crystal; space group; method; remark; highest-frequency Γ mode without LO–TO splitting [cm^-1]
tetragonal PdFeYSi2; I-4m2; GGA-PBEsol; without LO-TO splitting; 435
rhombohedral PtRh2Ir; R-3m; PET-OMat-S (machine-learned potential); without LO-TO splitting; 221
tetragonal VNbO5; P4/nmm; GGA-PBEsol; without LO-TO splitting; 979
tetragonal Ni2PdCo3; P4/mmm; EAM (force field); without LO-TO splitting; 303
Mg5In6Ga; Immm; MACE-MPA-0 (machine-learned potential); without LO-TO splitting; 184
orthorhombic Zn5AuCa6; Cmmm; PET-OMat-S (machine-learned potential); without LO-TO splitting; 188
RbSr2TaO5; Immm; GGA-PBEsol; without LO-TO splitting; 696
orthorhombic GaBiO3; Pnma; SevenNet-0 (machine-learned potential); without LO-TO splitting; 616